Computed values

tetragonal Au4Sn2GeBi (I4/mmm) by DFT-r2SCAN → width of hyperbolic range 0.00 eV, mean interband ε2 from 800 to 2500 nm 43
Hf6C2ON3 (C2/m) by DFT-r2SCAN → width of hyperbolic range 0.00 eV, mean interband ε2 from 800 to 2500 nm 45
orthorhombic BaPtCuIn5 (Imm2) by DFT-r2SCAN → width of hyperbolic range 0.00 eV, mean interband ε2 from 800 to 2500 nm 44
Ni5CuSb2 (I4/mmm) by DFT-r2SCAN → width of hyperbolic range 0.00 eV, mean interband ε2 from 800 to 2500 nm 32
La4AsSeS2 (P2/m) by r²SCAN+rVV10 → width of hyperbolic range 0.00 eV, mean interband ε2 from 800 to 2500 nm 7.3
tetragonal Mn2Ni2IrPtAl2 (P-4m2) by DFT-r2SCAN → width of hyperbolic range 0.00 eV, mean interband ε2 from 800 to 2500 nm 17
monoclinic BaIr2SnSb (P21/m) by DFT-r2SCAN → width of hyperbolic range 0.00 eV, mean interband ε2 from 800 to 2500 nm 36
hexagonal Mg6ZnAl (P-6m2) by DFT-r2SCAN → width of hyperbolic range 0.00 eV, mean interband ε2 from 800 to 2500 nm 80
tetragonal SrRhAgAs (P4/nmm) by DFT-r2SCAN → width of hyperbolic range 0.00 eV, mean interband ε2 from 800 to 2500 nm 31
orthorhombic CaLaCu2 (Amm2) by DFT-r2SCAN → width of hyperbolic range 0.00 eV, mean interband ε2 from 800 to 2500 nm 42
trigonal ScPt2ZnGa2 (P-3m1) by DFT-r2SCAN → width of hyperbolic range 0.00 eV, mean interband ε2 from 800 to 2500 nm 31
CaRhGa5 (P4/mmm) by DFT-r2SCAN → width of hyperbolic range 0.00 eV, mean interband ε2 from 800 to 2500 nm 35
YbNiIr (Imma) by DFT-r2SCAN → width of hyperbolic range 0.00 eV, mean interband ε2 from 800 to 2500 nm 55
tetragonal Pt7AuBi2Sb2 (I4/mmm) by DFT-r2SCAN → width of hyperbolic range 0.00 eV, mean interband ε2 from 800 to 2500 nm 49
CaRh2As2 (P4/nmm) by DFT-r2SCAN → width of hyperbolic range 0.00 eV, mean interband ε2 from 800 to 2500 nm 36
NiPt6Si2 (C2/m) by DFT-r2SCAN → width of hyperbolic range 0.00 eV, mean interband ε2 from 800 to 2500 nm 48